Within DFT-PBEsol, Ga₂AlPSe₃ [Cm] is found to have a directional harmonic mean hole mass ⟨1/m_h*⟩⁻¹ of 0.772 mₑ. CdHg2Zn2S5 [C2221] was studied in DFT-r2SCAN, where its directional harmonic mean hole mass ⟨1/m_h*⟩⁻¹ equals 0.297 mₑ. Within rev-vdW-DF2, TiMo₂S₈ [P3̄m1] (lattice parameters set to ZrMo₂S₈ values) (remark: doubtful: the gap is so narrow that the bands may be inverted) is found to have a directional harmonic mean hole mass ⟨1/m_h*⟩⁻¹ of 0.792 mₑ. Within rVV10, C₆F₄I₂ [P2₁/c] is found to have a directional harmonic mean hole mass ⟨1/m_h*⟩⁻¹ of 1.630 mₑ. Within EV93, Na₃Mn₂BiO₆ [C2] (remark: doubtful) is found to have a directional harmonic mean hole mass ⟨1/m_h*⟩⁻¹ of 1.959 mₑ. CdMg₃Te₄ [Pmm2] was studied in DFT (LDA), where its directional harmonic mean hole mass ⟨1/m_h*⟩⁻¹ equals 0.337 mₑ. Within AM05, NaLiHgTe₂ [I4̄m2] is found to have a directional harmonic mean hole mass ⟨1/m_h*⟩⁻¹ of 0.537 mₑ. Rb₂LiAsF₆ [Fm3̄m] (under uniaxial strain of -1.2% in the [001] direction) was studied in DFT-HSE06 (remark: doubtful), where its directional harmonic mean hole mass ⟨1/m_h*⟩⁻¹ equals 2.445 mₑ. Within DFT-PBEsol, ramsdellite-type TiO₂ (under uniaxial strain of +3% in the [010] direction) is found to have a directional harmonic mean hole mass ⟨1/m_h*⟩⁻¹ of 1.562 mₑ, a strain-induced change in total energy of 10.09 meV/atom and an axial stress under uniaxial loading (tensile positive) of 9.339 GPa. As measured, unstrained TiO2 (anatase, I41/amd) has a hole mass of 0.8 m_e. C₁₂H₁₀Cl₂HgN₂O₄ [P1̄] (at a pressure of 1.5 GPa) was studied in HSE06+D3(BJ) (remark: doubtful), where its directional harmonic mean hole mass ⟨1/m_h*⟩⁻¹ equals 1.721 mₑ. MoO3 [P63] was studied in rSCAN, where its directional harmonic mean hole mass ⟨1/m_h*⟩⁻¹ equals 7.252 mₑ. Within vdW-DF-cx, inverse spinel Mg₂TiO₄ [Imma] (remark: doubtful) is found to have a directional harmonic mean hole mass ⟨1/m_h*⟩⁻¹ of 1.792 mₑ. C₈H₅ClP₄ [P1̄] was studied in DFT (LDA), where its directional harmonic mean hole mass ⟨1/m_h*⟩⁻¹ equals 1.937 mₑ. C₄₀H₄₂ [P1̄] was studied in rVV10 (remark: doubtful), where its directional harmonic mean hole mass ⟨1/m_h*⟩⁻¹ equals 3.688 mₑ. Within DFT-PBEsol, WMoO₆ [R3m] (remark: doubtful) is found to have a directional harmonic mean hole mass ⟨1/m_h*⟩⁻¹ of 1.713 mₑ. Pb₅SSe₃Te [I4mm] was studied in mBEEF, where its directional harmonic mean hole mass ⟨1/m_h*⟩⁻¹ equals 0.238 mₑ.